With r²SCAN, we obtain for a (110)-oriented thortveitite-type Cu2P2O7 surface (5.2 Å film) a net magnetization of 0.18 μB per atom.

Calculations on the point defect Ge_{Sb} (site 2 of 6) in In2GaSb3 [Pm, no. 6] (1 in 12) with LAK (remark: doubtful: it includes the strain energy of another functional's geometry) yield an energy of substitution of 0.96 eV.

Calculations on a thin film exposing the (0001) face of Mg3Cd (about 10 Å thick) with PBE yield a calculated band-gap energy of 0.00 eV.

Calculations on the point defect V_{Mg}^{0} in MgO [P42/mnm, no. 136] (32-atom cell) with LDA yield a total spin magnetic moment of the cell of 2 Bohr magnetons and a maximum local spin moment of 0.339 Bohr magnetons.

With PBEsol, we obtain for a (11-20)-oriented Zn5S3Se2 surface [R3m, no. 160] (7.7 Å film) an ionisation energy of 5.95 eV.

With LDA, we obtain for the point defect Zr_{i}^{0} in Hf3ZrO8 [Pmm2, no. 25] (24-atom cell, from the pure elements) (remark: doubtful: it includes the strain energy of another functional's geometry) a formation enthalpy of 1.68 eV.

With HSE06@PBE, we obtain for a (110)-oriented HfZrO4 surface [I41/a, no. 88] (5.4 Å film) a calculated smallest direct gap of 4.760 eV.

With AM05, we obtain for the point defect Ir_{W}^{0} (site 2 of 2) in W2RuIrO8 [Cmm2, no. 35] (24-atom cell) (remark: doubtful: the average over energy may be far from the value at the Fermi level itself, and can even change the other way) a density of states within about 0.4 eV of the Fermi energy of 0.301 states/eV per atom.

Calculations on Ta3Mo3N4 [P4mm] with PET-OMat-S (machine-learned potential) yield a volume per atom of 11.8 Å^3/atom.

With PBE, we obtain for the (010) surface of CoPtSi2 [Pmc21] (17.7 Å film) a WF of 4.55 eV.

With r²SCAN, we obtain for the point defect Cd_{Zn}^{0} (site 2 of 2) in Zn3CdAs8 [C222, no. 21] (24-atom cell, from the pure elements) a formation enthalpy of 0.10 eV.

Calculations on a (010)-oriented TiTaO4 surface [Cmmm, no. 65] (13.5 Å film) with PBEsol yield a mean nearest-neighbour (NN) spacing of 1.960 angstrom, a separation of the film's two opposite outermost atomic planes of 12.88 angstrom and a min. internuclear distance of 1.851 angstrom.